Calculated properties

According to r2SCAN, H at the Σ7 (21-30)[0001] symmetric tilt grain boundary in hcp Ru (1.64 solute atoms per nm²) (remark: this method missed its lab check) has a segregation energy from its most stable site in bulk Ru (negative if bound) (most stable site) of -0.31 eV.